Calculated properties

At the r²SCAN level, In2GaSn3 (Cmmm) shows an interband part of Im ε(ω) at a photon energy of 0.5 eV of 138, an interband part of Im ε(ω) at a photon energy of 0.75 eV of 113, an interband part of Im ε(ω) at a photon energy of 1 eV of 89, an interband part of Im ε(ω) at a photon energy of 1.25 eV of 58, an interband part of Im ε(ω) at a photon energy of 1.5 eV of 37 and an interband part of Im ε(ω) at a photon energy of 2 eV of 22. According to r²SCAN, Sc₃P₂Te (P6₃/mmc) has an interband part of Im ε(ω) at a photon energy of 0.5 eV of 0.08, an interband part of Im ε(ω) at a photon energy of 0.75 eV of 3.4, an interband part of Im ε(ω) at a photon energy of 1 eV of 14, an interband part of Im ε(ω) at a photon energy of 1.25 eV of 22, an interband part of Im ε(ω) at a photon energy of 1.5 eV of 14 and an interband part of Im ε(ω) at a photon energy of 2 eV of 7.3. According to r²SCAN, the Mg-Pd-Zn compound MgPd₉Zn₂ (P4/mmm) has an interband part of Im ε(ω) at a photon energy of 3 eV of 9.8 and an interband part of Im ε(ω) at a photon energy of 5 eV of 5.0. According to r²SCAN, the lanthanum rhodium tin silicide La₃Rh₉Sn₃Si₂ (P6̄2m) has an interband part of Im ε(ω) at a photon energy of 0.5 eV of 49, an interband part of Im ε(ω) at a photon energy of 0.75 eV of 36, an interband part of Im ε(ω) at a photon energy of 1 eV of 42, an interband part of Im ε(ω) at a photon energy of 1.25 eV of 35, an interband part of Im ε(ω) at a photon energy of 1.5 eV of 24 and an interband part of Im ε(ω) at a photon energy of 2 eV of 17.